Compound, System, Method, Remark, Energy of the initial state relative to the neutral dangling bond alone and HCl in the gas [eV]
"unsaturated bond on a Si atom bonded to three other Si atoms, close to the interface of SiO2 on Si(001), model 3", "0.8 Å into the Si from interface 2, total charge 0, reaction: Si• + HCl → Si-Cl + H", HISS, "one path at one site in one model; the start was held apart, and is no minimum; the released atom ends up bonded, not free; may include a change elsewhere in the stack; not checked against measurements", 1.04